Computed values

HSE06 ΔSCF on r2SCAN+rVV10 geometries gives a surface Hf atom (bonded to 6 O, and to O of the adsorbate; 1.3 Å below the adsorbate-free surface's top heavy atom) beside intact adsorbed MeOH on clean (-111)-oriented monoclinic HfO2 surface (surface coverage 0.76 nm⁻²) (remark: its lab check passed, but had no case like this; less sure for a transition metal in a compound) a core-level Hf 4f7/2 binding-energy shift (relative to the substrate's own line) of 0.10 eV.
r2SCAN ΔSCF on r2SCAN+rVV10 geometries gives a Hf atom (in ClH2HfO2; bonded to 2 O and Cl, and to 2 O of the surface) of the adsorbed product of the step O-HfCl2(OH)* + H2O → O-HfCl(OH)2* + HCl (earlier: HfCl4 binds at O-H and loses Cl as HCl, then H2O replaces the grafted group's Cl with OH, releasing HCl) on (101) surface of α-cristobalite SiO2 with a single-silanol density of 4.9 nm⁻² (surface coverage 0.61 nm⁻²) (remark: not checked against measurements; the product may have lower forms; less sure for a transition metal in a compound) a core-level Hf 4f7/2 binding-energy shift (relative to Hf bonded to 4 Cl in gaseous HfCl4) of -1.15 eV, an initial-state part of the Hf 4f7/2 shift (relative to Hf bonded to 4 Cl in gaseous HfCl4) of -0.92 eV and a final-state (screening) part of the Hf 4f7/2 shift (relative to Hf bonded to 4 Cl in gaseous HfCl4) of -0.23 eV.